| crystal | case | theory | remark | energy cost of removal at the easiest site found, with any ligands abstracted from the surface [eV] |
|---|---|---|---|---|
| GaN(10-10), starting from the clean surface, with 1.0 N per nm² each exchanged for 3 F | removal of one surface atom as GaF3(g), 0.99 nm² cell | r²SCAN+rVV10 | not checked against measurements; an upper bound | 6.60 |